cubic Ni₂Cu₂Zn₃Ge [Pn3̄m, No. 224], (110) facet by r²SCAN (remark: on the NiCuZnGe side of (110), next to Ni, at a higher saddle than the lowest, with the bond at 1.34 Å) → transition-state energy for splitting H2 in r2SCAN 0.18 eV
Ni25Bi15S16 [Pm], (001) surface by r²SCAN (remark: on the Ni side of (001), next to Ni) → transition-state energy for splitting H2 in r2SCAN 0.28 eV, energy of H2's fragments side by side in r2SCAN 0.13 eV